Simulation summary

| crystal | symmetry | system | method | result |
|---|---|---|---|---|
| SnSi4C5 | Cm, no. 8 | N_C (site 3 of 5), substituted fraction x = 1/15 | DFT-PBEsol | lattice constant a 10.49 Å; lattice constant b 3.148 Å; lattice constant c 7.771 Å; mean distance from the doped site to its 2 nearest neighbours 1.829 Å; change in volume per atom -0.727 % |
| GaSc3N4 | Pmmm, no. 47 | - | DFT-PBE | computed widest gap near the Fermi level 0.494 eV; computed gap between filled and empty levels 0.494 eV |